- Zr4RuRh3 (I4/mmm): r2SCAN CIE 1976 lightness 72, CIELAB red-green coordinate a* 6, b* (CIELAB color) 3, chroma (C*<sub>ab</sub>) 7
- Zr<sub>6</sub>MoPd intermetallic (I4/mmm): r2SCAN CIE 1976 lightness 82, CIELAB red-green coordinate a* 0.00, b* (CIELAB color) 2, chroma (C*<sub>ab</sub>) 2
- copper aluminum silicide Cu<sub>5</sub>Al<sub>2</sub>Si (Pbam): r2SCAN CIE 1976 lightness 85, CIELAB red-green coordinate a* -1, b* (CIELAB color) 0.00, chroma (C*<sub>ab</sub>) 1
- lithium barium aluminum germanide Li<sub>2</sub>BaAl<sub>2</sub>Ge<sub>2</sub> (R-3m): r2SCAN CIE 1976 lightness 77, CIELAB red-green coordinate a* 0.00, b* (CIELAB color) 3, chroma (C*<sub>ab</sub>) 3
- yttrium niobium ruthenium boride Y<sub>2</sub>NbRu<sub>5</sub>B<sub>2</sub> (P4/mbm): r2SCAN CIE 1976 lightness 77, CIELAB red-green coordinate a* -2, b* (CIELAB color) -3, chroma (C*<sub>ab</sub>) 4
- MnCoNiAl (F-43m): r2SCAN CIE 1976 lightness 77, CIELAB red-green coordinate a* -3, b* (CIELAB color) 4, chroma (C*<sub>ab</sub>) 5
- zirconium nickel arsenide Zr<sub>2</sub>NiAs (P2<sub>1</sub>/m): r2SCAN CIE 1976 lightness 71, CIELAB red-green coordinate a* 4, b* (CIELAB color) -2, chroma (C*<sub>ab</sub>) 5
- LaNi<sub>4</sub>Ir intermetallic (Cmmm): r2SCAN CIE 1976 lightness 83, CIELAB red-green coordinate a* 0.00, b* (CIELAB color) 4, chroma (C*<sub>ab</sub>) 4
- calcium copper tin phosphide Ca<sub>3</sub>Cu<sub>2</sub>Sn<sub>2</sub>P<sub>4</sub> (P-3m1): r2SCAN+rVV10 CIE 1976 lightness 72, CIELAB red-green coordinate a* -2, b* (CIELAB color) -4, chroma (C*<sub>ab</sub>) 4
- Fe2NbIn (P4/mmm): r2SCAN CIE 1976 lightness 80, CIELAB red-green coordinate a* 1, b* (CIELAB color) 3, chroma (C*<sub>ab</sub>) 3
- calcium yttrium sulfide Ca<sub>5</sub>Y<sub>3</sub>S<sub>8</sub> (R-3m): r2SCAN CIE 1976 lightness 26, CIELAB red-green coordinate a* 28, b* (CIELAB color) -11, chroma (C*<sub>ab</sub>) 30
- Rh<sub>2</sub>Al intermetallic (Pnma): r2SCAN CIE 1976 lightness 85, CIELAB red-green coordinate a* -3, b* (CIELAB color) 4, chroma (C*<sub>ab</sub>) 6
- calcium nickel germanide Ca<sub>3</sub>Ni<sub>4</sub>Ge<sub>2</sub> (C2/m): r2SCAN CIE 1976 lightness 75, CIELAB red-green coordinate a* 5, b* (CIELAB color) -2, chroma (C*<sub>ab</sub>) 5
- Mg<sub>2</sub>Au<sub>8</sub>Zn intermetallic (Immm): r2SCAN CIE 1976 lightness 90, CIELAB red-green coordinate a* 1, b* (CIELAB color) 9, chroma (C*<sub>ab</sub>) 9
- CaYAu<sub>2</sub> intermetallic (Amm2): r2SCAN CIE 1976 lightness 80, CIELAB red-green coordinate a* -1, b* (CIELAB color) 10, chroma (C*<sub>ab</sub>) 10
- Sr<sub>2</sub>Pd<sub>2</sub>Au intermetallic (Immm): r2SCAN CIE 1976 lightness 73, CIELAB red-green coordinate a* 3, b* (CIELAB color) 5, chroma (C*<sub>ab</sub>) 6
- ScAu4Si2 (Cmmm): r2SCAN CIE 1976 lightness 78, CIELAB red-green coordinate a* 4, b* (CIELAB color) 1, chroma (C*<sub>ab</sub>) 4
- calcium nickel palladium germanide Ca<sub>2</sub>Ni<sub>3</sub>PdGe<sub>4</sub> (P-4m2): r2SCAN CIE 1976 lightness 80, CIELAB red-green coordinate a* 3, b* (CIELAB color) 10, chroma (C*<sub>ab</sub>) 11
- Mg<sub>2</sub>AgZn<sub>6</sub> intermetallic (C2/m): r2SCAN CIE 1976 lightness 88, CIELAB red-green coordinate a* 0.00, b* (CIELAB color) -5, chroma (C*<sub>ab</sub>) 5
- palladium platinum boride PdPt<sub>5</sub>B<sub>3</sub> (C2/m): r2SCAN CIE 1976 lightness 75, CIELAB red-green coordinate a* -2, b* (CIELAB color) 5, chroma (C*<sub>ab</sub>) 6
- MgZn2Al (P4/mmm): r2SCAN CIE 1976 lightness 94, CIELAB red-green coordinate a* -1, b* (CIELAB color) -1, chroma (C*<sub>ab</sub>) 1
- Pd<sub>6</sub>GeBi (P4/mmm): r2SCAN CIE 1976 lightness 85, CIELAB red-green coordinate a* 0.00, b* (CIELAB color) 1, chroma (C*<sub>ab</sub>) 1
- SrMg9Pd2 (I41/amd): r2SCAN CIE 1976 lightness 89, CIELAB red-green coordinate a* 0.00, b* (CIELAB color) 5, chroma (C*<sub>ab</sub>) 5
- Ag<sub>3</sub>Au<sub>4</sub>Al<sub>2</sub> intermetallic (C2/m): r2SCAN CIE 1976 lightness 87, CIELAB red-green coordinate a* 1, b* (CIELAB color) 5, chroma (C*<sub>ab</sub>) 5
- Pt3In2Sb (Cmcm): r2SCAN CIE 1976 lightness 80, CIELAB red-green coordinate a* 2, b* (CIELAB color) 6, chroma (C*<sub>ab</sub>) 6
- SrPd<sub>4</sub>Ag<sub>8</sub> intermetallic (I4/mmm): r2SCAN CIE 1976 lightness 78, CIELAB red-green coordinate a* 3, b* (CIELAB color) 5, chroma (C*<sub>ab</sub>) 5
- BaAg<sub>2</sub>In<sub>5</sub> intermetallic (Immm): r2SCAN CIE 1976 lightness 88, CIELAB red-green coordinate a* 0.00, b* (CIELAB color) 4, chroma (C*<sub>ab</sub>) 4
- La3Ni7B2 (R-3m): r2SCAN CIE 1976 lightness 79, CIELAB red-green coordinate a* -1, b* (CIELAB color) -2, chroma (C*<sub>ab</sub>) 2
- V<sub>5</sub>Ru<sub>2</sub>Rh intermetallic (I4/mmm): r2SCAN CIE 1976 lightness 83, CIELAB red-green coordinate a* 1, b* (CIELAB color) 1, chroma (C*<sub>ab</sub>) 1
- HfTaPt<sub>4</sub> intermetallic (C2/m): r2SCAN CIE 1976 lightness 72, CIELAB red-green coordinate a* 0.00, b* (CIELAB color) -4, chroma (C*<sub>ab</sub>) 4
- Au<sub>6</sub>ZnIn intermetallic (P4/mmm): r2SCAN CIE 1976 lightness 84, CIELAB red-green coordinate a* 3, b* (CIELAB color) 8, chroma (C*<sub>ab</sub>) 8
- BaAu<sub>2</sub>Ga<sub>3</sub> intermetallic (P6/mmm): r2SCAN CIE 1976 lightness 85, CIELAB red-green coordinate a* 0.00, b* (CIELAB color) 5, chroma (C*<sub>ab</sub>) 5